Calculated properties

| formula | symmetry | system | theory | result |
|---|---|---|---|---|
| rhombohedral Al6 Ge5 | R-3c | V_Al[0], aluminum chemical potential at its upper limit | r2SCAN+rVV10 | E_form 1.59 eV |
| Zn5Te4Se | P3m1 | - | r2SCAN+rVV10 | formation enthalpy -0.57 eV atom⁻¹ |